First-principles data

formula	method	remark	result
P-6m2 TaN(10-11) on Fd-3m ZnAl2O4(110), fit 2	r2SCAN+rVV10	-	shortest interatomic distance across the interface 1.96 Å; interface dipole -0.168 eV
HfZrO4(001) (P-1) [baddeleyite (001)] on AlGaN2(100) (Pmc2_1) [wurtzite (11-20)]	r2SCAN+rVV10	-	work per unit area to separate the interface into two free surfaces 3.62 J/m2; shortest interatomic distance across the interface 1.78 Å; interface dipole 0.481 eV
Sr2ZnN2(001) (I4/mmm) on SrTiO3(100) (Pm-3m)	r2SCAN+rVV10	-	work per unit area to separate the interface into two free surfaces 3.39 J/m2; shortest interatomic distance across the interface 2.03 Å; interface dipole -3.67 eV
AlAs0.5625Sb0.4375/AlSb heterojunction (substrate: In0.875Ga0.125As(001))	HSE06 + spin-orbit coupling	-	conduction-band offset (AlSb minus AlAs0.5625Sb0.4375) 0.297 eV; valence-band offset (AlAs0.5625Sb0.4375 minus AlSb) -0.331 eV; calculated band gap E_g of AlAs0.5625Sb0.4375 1.37 eV; calculated band gap E_g of AlSb 1.33 eV
TlSe(100) (I4/mcm)/GaAs(111)B (F-43m)	r2SCAN+rVV10 with HSE06 band edges	-	valence-band offset (TlSe minus GaAs) -0.279 eV; conduction-band offset (TlSe minus GaAs) -1.06 eV
film of LaRu2(100) (Fd-3m) on ZnO(11-20) (P6_3mc)	r2SCAN+rVV10 with HSE06 band edges	this method failed a lab check: a barrier's change between two metals on one substrate	Φ_Bn 0.0257 eV; Φ_Bp 2.50 eV
Fm-3m Al(111) on P63/mmc MnTe(10-12)	r2SCAN+rVV10 with HSE06 band edges	this method failed a lab check: a barrier's change between two metals on one substrate	Φ_Bn 0.651 eV; Φ_Bp 0.414 eV
SrTe(100) (Fm-3m)/BaZrO3(100) (Pm-3m)	r2SCAN+rVV10 with HSE06 band edges	-	valence-band offset (SrTe minus BaZrO3) 2.84 eV; conduction-band offset (SrTe minus BaZrO3) 0.355 eV